We ran linear response in r2SCAN on Co3InZr3 (Cmcm, No. 63) and found that its electron-phonon coupling constant is 0.42.
When AlOTi3 (Cmcm, No. 63) is calculated with linear response in r2SCAN, the electron-phonon coupling constant is 0.40.
When NTiV (P4/nmm, No. 129) is calculated with linear response in PBEsol, the electron-phonon coupling constant is 0.29.
We ran linear response in r2SCAN on Ti8N2H (C2/m) and found that its electron-phonon coupling constant is 0.49.
We ran linear response in r2SCAN on La4Rh3Si (Pmm2, No. 25) and found that its electron-phonon coupling constant is 0.65.
We ran linear response in r2SCAN on Zr4BN2 (C2/m) and found that its electron-phonon coupling constant is 0.42.
When Ru6Ga5Ge (Cmmm) is calculated with linear response in r2SCAN, the electron-phonon coupling constant is 0.77.
When MnP-type platinum monogermanide is calculated with linear response in PBEsol, the electron-phonon coupling constant is 0.34.
When Ba3ZnIn (Cmcm) is calculated with linear response in r2SCAN, the electron-phonon coupling constant is 0.34.
When A15 Nb3Si (Pm-3n) is calculated with linear response in r2SCAN, the electron-phonon coupling constant is 1.69.
We ran linear response in r2SCAN on N3ScTi2 (P-3m1, No. 164) (spin-orbit: if heavy) and found that its electron-phonon coupling constant is 0.58.
We ran linear response in PBEsol on rock-salt yttrium monosulphide and found that its electron-phonon coupling constant is 0.58.